CoFe5MnNi5 (#8)
functional: hybrid DFT (HSE06)
remark: doubtful: it includes the strain energy of another functional's geometry
energy of mixing from Fe5Co2Ni5 and Fe5Mn2Ni5 in the C2/m structure: -45.07 meV/atom